monoclinic gallium oxide, (N_O + C_O) complex, charge 0, spin 1/2, on the O site with 3 Ga at a mean 1.87 Å and the O site with 3 Ga at a mean 1.87 Å, about Cs symmetry, nucleus: O with 3 Ga at 1.84 to 1.96 Å, 3.11 Å from the atom with the most spin, mean of 2 alike by DD-PBE0 on HSE06 geometries (remark: this charge is never the stable one) → ¹⁷O isotropic hyperfine coupling constant -17.1 MHz, electron–nuclear dipolar coupling constant T for ¹⁷O (A∥ = A_iso + 2T) -5.20 MHz, C_Q(¹⁷O) 6.90 MHz, local spin population from Voronoi analysis 0.031 electrons
hydroxylated monoclinic ZrO2(-111) (4.5 bridging OH per nm²) with adsorbed NbCl5, molecular adsorption, coverage 0.75 nm⁻² by rev-vdW-DF2//r²SCAN+rVV10 (remark: not checked against measurements; a bond of the surface opens) → energy of adsorption, negative when adsorption is favorable -2.44 eV